At the DFT-LDA level, InAlPAs [Pm, monoclinic] shows an atomic volume of 24 Å³/atom. At the DFT (r2SCAN) level, the silver aluminum indium telluride Ag₂AlInTe₄ [P222₁, orthorhombic] ((2,2) superlattice) shows a directionally averaged hole effective mass (harmonic mean) of 0.239 m_0. At the MS2 level, a free-standing 2D crystal of SbGaSe₂Te (2L, θ = 180°, Se atop Se) shows an average DOS within approximately ±0.2 eV of the Fermi level of 0.138 states/eV per atom. At the SCAN level, Ta₂Mo₂CN [P2/m, monoclinic] (remark: doubtful: it includes the strain energy of another functional's geometry) shows an enthalpy of formation of -0.5 eV per atom. According to WC, ordered PdSn₀.₅Ge₀.₅ [Pmn2₁, orthorhombic] has an average DOS within approximately ±0.4 eV of the Fermi level of 0.279 states/eV per atom. According to r2SCAN+D3(BJ), a free-standing 2D crystal of SnSSe (parallel bilayer, S-on-S stacking) has an adhesion energy between the two layers of 0.275 J m-2. According to PET-MAD-S 1.6 (machine-learned potential), ZnPbHg2S2Te2 [P3m1] (3 + 3 superlattice) has an atomic volume of 31 Å³/atom. According to rev-vdW-DF2, a free-standing 2D crystal of Si (parallel-stacked bilayer with Si in the hollow position) has an adhesion energy between the two layers of 1.098 J m-2.